Crystal; Symmetry; Functional; Result
Al₅PdNi₄; P4/mmm; DFT (r2SCAN); "EFG tensor eigenvalue Vzz for Pd 2.78 ×10²¹ V/m²; asymmetry parameter of the electric field gradient at Pd 0.00; magnitude of the Pd quadrupole coupling constant 44.4 MHz; highest Pd NQR frequency 13.3 MHz"
LiOH (anhydrous lithium hydroxide); P4/nmm; r2SCAN+rVV10; "avg. Bader vol. (Li) 3.0 Å^3; avg. Bader vol. (O) 19.3 Å^3; avg. Bader vol. (H) 3.3 Å^3"
Sr2Y4Sb3N2; I4/mmm; r2SCAN+rVV10; "bare conduction-electron plasma energy Ep 1.75 eV; minimum unscreened ħω_p over polarizations 0.23 eV; lowest plasmon frequency 13.99 eV; solar-weighted absorptance of an optically thick sample 69 %; fraction of daylight transmitted by a 10-nm-thick film 52 %; spectral extent of optical hyperbolicity 0.08 eV"
CaPdAlSi2; I-4m2; DFT (r2SCAN); "reflectance at a wavelength of 450 nm 47 %; reflectance at a wavelength of 550 nm 43 %; reflectance at a wavelength of 633 nm 45 %; reflectance at a wavelength of 650 nm 45 %"
Al₃Ag; P2/c; DFT (r2SCAN); "reflectance at a wavelength of 450 nm 77 %; reflectance at a wavelength of 550 nm 79 %; reflectance at a wavelength of 633 nm 79 %; reflectance at a wavelength of 650 nm 79 %"
Sr3Th2PuAs6; C2/m; r2SCAN+rVV10; "E above hull 6 meV per atom; crystal binding energy relative to isolated atoms 4.90 eV atom⁻¹; density ρ 6.82 g/cm^3; formation energy with SOC -1.520 eV atom⁻¹"
Mn3Pd4Cu; Fmmm; r2SCAN + spin-orbit coupling; "orbital moment μL of Cu for spins parallel to the c axis 0.007 μ_B; orbital moment μL of Cu for spins parallel to the a axis 0.007 μ_B"
Bi4O5F2; P-1; r2SCAN shifted to the HSE06 gap + spin-orbit coupling; "lowest photon energy with direct absorption coefficient α_dir ≥ 1 μm⁻¹ 3.32 eV; computed blueshift of the absorption onset from the bandgap 0.25 eV; lowest photon energy with direct absorption coefficient α_dir ≥ 10 μm⁻¹ 3.58 eV; α_direct at λ = 589 nm 0.00 per μm; ideal solar cell efficiency η (thickness L = 0.5 μm, direct absorption) 2.0 %"
FeLiP; P4/nmm; hybrid DFT (HSE06); computed minimum vertical gap between the valence and conduction bands 0.88 eV
InCo₂Y₆; Immm; DFT (r2SCAN); "In 5p PDOS per atom integrated over occupied states 2.7; In 5p-band center vs. EF (occupied states) -1.63 eV"
Cu₂AgLiO₂; Ibam; DFT (r2SCAN); "c-axis hole effective mass 0.63 m0; hole effective mass along the a axis 1.9 m0; hole eff. mass (b direction) 15 m0"
Ca7In10; R-3m; DFT (r2SCAN); density of states at the Fermi level 0.41 per eV per atom